| compound | case | method | remark | transition-state Bader charge of the reacting Ti atom [e] | transition-state Bader charge of the reacting C atom [e] |
|---|---|---|---|---|---|
| amorphous TiO2 surface bearing 4.1 OH groups per nm² | reaction Ru(acac)2(CO)2 → RuC12H14O6* (in which its C bonds to the surface's O; Ru(acac)2(CO)2 = bis(acetylacetonato)dicarbonylruthenium), 1.46 nm² supercell | r2SCAN+rVV10 | one patch of a glass that a learned potential made | 2.30 | 1.06 |